Simulation summary

InGaZnO4 (amorphous), O atom (bonded to 1 In, 1 Ga and 2 Zn; 2.93 Å from the defect) at interstitial H (charge -1; as H on metal; nearest metals Ga at 1.7 Å, Zn at 1.8 Å, Ga at 2.9 Å, Zn at 2.9 Å and Ga at 3.2 Å) | r2SCAN (remark: not checked against measurements; a learned potential made the glass; usually not the lowest form at this charge; without the cell's charged background, about 0.2 eV higher per unit of positive charge; with the core hole its sign may differ) | initial-state O 1s binding-energy shift (relative to its element's mean in the defect-free film) 0.15 eV | initial-state O 1s binding-energy shift (relative to the same atom without the defect) -0.07 eV
H-covered Si(001)-2×1, loss peak (mostly the Ge-H stretch of GeH2 bonded to two Si) in the infrared difference spectrum (after less before, reacting groups only, field normal to the surface, 20 cm-1 line width) of the step H* + H* → H2(g) (with one atom from each of two neighbouring top atoms that aren't dimerised (GeH-H and GeH-H); each site atom also has an outer H), 2.4 nm² cell | r2SCAN+rVV10 (remark: not checked against measurements; this method's intensities are noisy on Si and Ge, and weak ones by twofold or more; the product may have lower forms) | infrared intensity lost (per cell, as that of one line of the same height) 20 km/mol
gaseous CoH2F, name: fluorodihydridocobalt | ωB97M-V//ωB97X-D3(BJ) (remark: not checked against measurements; the double hybrid and the other functionals disagree; a ground state's spin is unsure; a species has a lower, rearranged form; spin-contaminated) | vertical ionization energy 10.11 eV
reaction CFClBr2⁺(g, rearranged) → CFClBr(g) + Br⁺(g) | ωB97M-V//ωB97X-D3(BJ) (remark: not checked against measurements) | dissociation energy at 0 K 3.84 eV